Calculated properties

## monoclinic-phase HfO2(-111) without adsorbates, one impact of a neutral 50 eV Xe atom, incident along the normal, aimed at a point 0.1 Å from the highest Hf atom, on a line that passes 1.69 Å from O at the top and 0.10 Å from Hf 0.9 Å below the top, slab at 0 K
r²SCAN molecular dynamics results
remark: one trajectory, not a mean
Xe projectile depth at deepest penetration (from the topmost host atom, positive downward): -0.56 Å
minimum projectile–Hf separation during the impact: 1.69 Å
minimum projectile–O separation during the impact: 2.14 Å
largest recoil energy imparted to any one oxygen atom of the target: 8.55 eV
largest recoil energy imparted to any one hafnium atom of the target: 35.48 eV

## adsorbate-free Ir (111) facet, I atom (bonded to Ti, and to 3 Ir of the surface) of intact adsorbed TiI4, coverage 0.98 per nm²
r²SCAN on r²SCAN+rVV10 geometries results
remark: partly dissociated, with a bond stretched by over 18%; at best metastable, as a reacted form is lower
ground-state Bader charge of I: -0.17 e
final-state Bader charge of I, including the core-hole charge: 0.05 e
screening electrons gained by the adsorbate with the core hole (Bader count, which overstates charge transfer): 0.86

## wurtzite AlN (space group P63mc), Ir on Al's site, charge -1, spin 3/2, about C3v symmetry
PBEsol on HSE06 geometries results
net unpaired spin on all aluminum atoms combined: 0.30 electrons
net unpaired spin on all iridium atoms combined: 1.72 electrons
net unpaired spin on all nitrogen atoms combined: 0.98 electrons

## cubic hafnium(III) nitride (HfN) (space group Fm-3m, No. 225), random substitution of hafnium by copper, 2.9 per 100 lattice sites, or 6% of the Hf sites
PBEsol results
N(E_F): 0.28 states/(eV atom)

## intermediate of the gas-phase ligand exchange Co(tmeda)Cl2 + AlH(CH3)2 → CoH(tmeda)Cl + Al(CH3)2Cl, quartet, with both the old and the new bonds; tmeda: tetramethylethylenediamine
r²SCAN-D4//ωB97X-D3(BJ) results
remark: not checked against measurements
enthalpy relative to the separated reactants at 298 K: -123.2 kJ mol⁻¹

## S adatom on Ru(10-10)
r²SCAN+rVV10 results
remark: this method missed its lab check on barriers; the slab's magnetism may be an artefact
lowest hopping diffusion barrier: 0.591 eV

## (101)-oriented alpha-cristobalite SiO2 with 4.9 Q3 Si-OH surface sites per nm², band of the O-H stretch of hydrogen-bonded OH bonded to Si (the lower in wavenumber of 2 such; one mode per cell) at the reacting site before the step Sn-O-H* + HfCl4 → Sn-O-HfCl3* + HCl (earlier: SnCl4 binds at O-H and loses Cl as HCl, then H2O replaces the grafted group's Cl with OH, releasing HCl (three times)), 1.6 nm² cell
rev-vdW-DF2 results
bond length averaged over the stretching bonds: 0.994 Å

## sapphire (aluminum(III) oxide), Cl–C defect pair (Cl(O)–C(O)), charge 0, spin 1/2, about C1 symmetry, nucleus: Al with 5 O at 1.84 to 2.22 Å and 1 C at 1.97 Å, 1.97 Å from the atom with the most spin
r²SCAN on HSE06 geometries results
remark: the isotropic part lacks core polarization
²⁷Al isotropic hyperfine coupling constant: 24.0 MHz
²⁷Al anisotropic hyperfine constant b (A∥ = a + 2b): 4.19 MHz